{"compound": "[Cu(Me-amd)]2 + (CH3)2NNH2 thermal ALD process for Cu on Cu(111)", "system": "doses: 10 Pa for 2 s then 100 Pa for 10 s, with 5 s purges, Me-amd: N,N'-dimethylacetamidinate", "method": "a mean-field microkinetic model on optB88-vdW//rev-vdW-DF2 (worse than guessing on published processes)", "remark": "this model missed its lab check; the precursor already loosens a ligand as it lands; the model has no sink for the precursor's carbon, so any that stays limits growth; unlimited, CVD-like growth from an endless supply of gas; not yet steady", "net Cu atom uptake per ALD cycle at 200 °C [atoms/nm²]": 9.6}